Computed values

With HISS, we obtain for interstitial H near the orthorhombic Hf0.5Zr0.5O2(100)/amorphous SiO2 interface (on the a-SiO2 side, 2.7 Å from interface 2, bonds: 1 O at charge +1, 1 Si and 1 Zr at charge -1) (remark: one site in one model; a metastable level in HSE06; its depth differs with its charge; the same calculation in HSE06 missed its lab check) an E(0/-1) − Ev, orthorhombic Hf0.5Zr0.5O2 of 3.03 eV.